Computed values

C14H8N6O2 (P21/c)
functional: r²SCAN+rVV10
volume per atom: 10 Å3/atom

monoclinic BaMn2FeSi2O9 (C2)
functional: r²SCAN+U
computed VBM–CBM gap: 1.0 eV

monoclinic Ca2Ag3In2 (C2/m)
functional: r2SCAN
reflectance at 450 nm: 63 %
reflectance at 550 nm: 72 %
reflectance at 633 nm: 73 %
reflectance at 650 nm: 73 %

monoclinic K3SrCe2O6 (C2/m)
functional: r²SCAN+U
formation energy: -2.9 eV per atom

Ti3TaMn (C2/m)
functional: r2SCAN
real part of the dielectric function at 633 nm: 5.6
imaginary part of the dielectric function at 633 nm: 30

monoclinic ordered Rb2Ge0.5Si0.5S3 (Cm)
functional: r²SCAN+rVV10
formation energy: -1.2 eV per atom

monoclinic BaAg8S5 (P21/m)
functional: HSE06
computed lowest direct bandgap: 1.76 eV
computed E_gap with SO coupling: 1.32 eV

cubic CuNi2Se4 (Fd-3m)
functional: r²SCAN+SOC
spin magnetization μ₀M: 0.10 T

tetragonal MnFeAl (P4/nmm)
functional: r2SCAN
principal component of the electric field gradient at the manganese site: -1.72 ×10²¹ V/m²
quadrupole asymmetry parameter for manganese: 0.00
abs(C_Q) for Mn: 13.7 MHz
highest Mn NQR frequency: 4.12 MHz
principal component of the electric field gradient at the iron site: 1.35 ×10²¹ V/m²
quadrupole asymmetry parameter for iron: 0.00

SrCaFeSnO6 (F-43m)
functional: r²SCAN+U
occupation n_3d per Fe atom: 5.6
iron 3d band centre (filled states only, Fermi level at zero): -6.04 eV
occupation n_5s per Sn atom: 0.5
tin 5s band centre (filled states only, Fermi level at zero): -7.41 eV
occupation n_5p per Sn atom: 0.9
tin 5p band centre (filled states only, Fermi level at zero): -4.59 eV

Hf4SnSiC2 (P-6m2)
functional: r2SCAN
principal component of the electric field gradient at the tin site: -29.0 ×10²¹ V/m²
quadrupole asymmetry parameter for tin: 0.00
principal component of the electric field gradient at the silicon site: -7.78 ×10²¹ V/m²
quadrupole asymmetry parameter for silicon: 0.00
principal component of the electric field gradient at the carbon site: 0.20 ×10²¹ V/m²
quadrupole asymmetry parameter for carbon: 0.00

orthorhombic CuGaCl4 (Pna21)
functional: r2SCAN
abs(C_Q) for Ga: 1.30 MHz
highest Ga NQR frequency: 0.680 MHz

monoclinic ZrGe2O6 (C2/c)
functional: r²SCAN shifted to the HSE06 gap
index of refraction along c at a wavelength of 589 nm: 1.75
RI at 589 nm (along b): 1.78
refractive index at 589 nm normal to the bc plane: 1.82

tetragonal Sr2Cu2ZnO2S2 (I4/mmm)
functional: r2SCAN
B/G: 1.84
longitudinal wave speed c_L: 5.29 km s⁻¹
sound velocity v_T (shear mode): 2.97 km s⁻¹
Debye velocity: 3.31 km s⁻¹
T_D: 393 K
theoretical minimum κ_L: 1.0 W m⁻¹ K⁻¹

monoclinic La2Sc3Si4 (P21/c)
functional: r2SCAN
mean atoms-in-molecules (AIM) charge on La: 1.32 e
mean atoms-in-molecules (AIM) charge on Sc: 1.48 e
mean atoms-in-molecules (AIM) charge on Si: -1.77 e

tetragonal Ta2RuPtSn2 (I-42d)
functional: r2SCAN
linear pressure coefficient of E_g: 1.4 meV/GPa
computed V(dE_g/dV): -0.25 eV
computed hydrostatic deformation potential of the lowest direct gap (dE/d ln V): -0.07 eV
bulk modulus: 183 GPa

Sb2O3 (C2/m)
functional: r²SCAN+rVV10
formation energy: -1.4 eV per atom
lab value: Sb2O3 (cubic, Fd-3m): formation enthalpy -708.8 kJ/mol (298 K)

tetragonal FeRh2Pt9 (P4/mmm)
functional: r2SCAN
volume per atom: 15 Å3/atom

monoclinic Cu2TiF8 (C2/m)
functional: r2SCAN
volume per atom: 12 Å3/atom

orthorhombic DyNiGe2 (Immm)
functional: r2SCAN
occupation n_4p per Ge atom: 2.9
germanium 4p band centre (filled states only, Fermi level at zero): -3.44 eV

K4Y3ThS8 (R-3m)
functional: r²SCAN+rVV10
L*: 42
a*: -2
b*: -8
metric chroma C*_ab: 8

K3AcSc2Te6 (C2/m)
functional: r²SCAN+rVV10
mean atoms-in-molecules (AIM) charge on K: 0.79 e
mean atoms-in-molecules (AIM) charge on Sc: 1.73 e
mean atoms-in-molecules (AIM) charge on Ac: 1.90 e
mean atoms-in-molecules (AIM) charge on Te: -1.29 e

CuGaF5 (Immm)
functional: r2SCAN
ΔE to next VB (same spin): 0.57 eV

monoclinic KPrP4O12 (P21)
functional: HSE06
remark: 4f levels left out
computed VBM–CBM gap: 7.4 eV